First-principles data

| formula | space group | functional | remark | result |
|---|---|---|---|---|
| CrZr31O15N33 | P1 | r2SCAN | - | calculated least direct gap 0.95 eV |
| NdTiO3Cl | C2/m | HSE06 | 4f levels left out | calculated least direct gap 5.07 eV |
| monoclinic SnCaBa2Te4 | P2/m | HSE06 | - | calculated least direct gap 2.35 eV; calculated band gap with spin-orbit coupling 2.01 eV; density 5.16 g/cm³; energy above competing phases 45 meV/atom |
| MgCdSe2 | P-4m2 | HSE06 | - | calculated least direct gap 2.50 eV; calculated band gap with spin-orbit coupling 2.37 eV |
| orthorhombic ordered Sn0.5Ge0.5Se | Pmc2_1 | HSE06 | - | calculated least direct gap 1.48 eV; calculated band gap with spin-orbit coupling 1.10 eV |
| cubic PdCs8I6 | Pm-3m | HSE06 | - | calculated least direct gap 1.66 eV; calculated band gap with spin-orbit coupling 1.35 eV |
| orthorhombic Cu2SiSe2S | Cmc2_1 | HSE06 | - | calculated least direct gap 2.14 eV; calculated band gap with spin-orbit coupling 1.89 eV |
| orthorhombic cadmium hydroxyfluoride (Cd(OH)F) | P2_12_12_1 | HSE06+D3 | - | calculated least direct gap 3.90 eV; density 5.44 g/cm³ |
| triclinic WYCa5O7F5 | P1 | HSE06 | - | calculated least direct gap 5.11 eV; calculated band gap with spin-orbit coupling 5.00 eV |
| rhombohedral SrBa2Cs2O4 | R3m | HSE06 | - | calculated least direct gap 2.86 eV; calculated band gap with spin-orbit coupling 2.46 eV |
| triclinic NaSiSe2 | P-1 | HSE06 | - | calculated least direct gap 2.54 eV; calculated band gap with spin-orbit coupling 2.52 eV |
| Cd2GeSiP4 | I-4 | HSE06 | - | calculated least direct gap 2.09 eV; calculated band gap with spin-orbit coupling 2.08 eV; density 4.27 g/cm³; energy above competing phases 0 meV/atom |
| orthorhombic HfTl2O3 | Pnma | HSE06 | - | calculated least direct gap 2.67 eV; calculated band gap with spin-orbit coupling 2.57 eV |
| Rb4Nb4Mo3O14 | P-6 | HSE06 | - | calculated least direct gap 2.42 eV |
| monoclinic MgAc2GeO6 | C2/m | HSE06 | - | calculated least direct gap 5.75 eV; calculated band gap with spin-orbit coupling 5.62 eV; density 8.82 g/cm³; energy above competing phases -1 meV/atom |
| trigonal MoY2O6 | P321 | r2SCAN+U | - | calculated least direct gap 2.90 eV |